First-principles data

SiH2I2(ads) → SiHI2(ads) + H(ads) on Si-terminated CoSi2(111), acac-precovered at 3.4 nm⁻², 1.49 nm² cell, acac: acetylacetonate | RPBE//rev-vdW-DF2 (remark: the layer has a lower arrangement that the search missed; the surface itself rearranges; counts from the reactant's rearranged layer; the top may be too high, as its layer is in a higher form than the reactant's) | energy of the transition state relative to the gas-phase reactant: 2.38 eV
inward H diffusion at the FM Ni(100) surface, from the most stable adsorbed state of H to its most stable absorbed state at depth ≤ 2.15 Å, at 1.8 atoms/nm² | BEEF-vdW on rescaled rev-vdW-DF2 geometries (remark: the same calculation in rev-vdW-DF2 missed its lab check) | overall barrier (without zero-point energy): 0.97 eV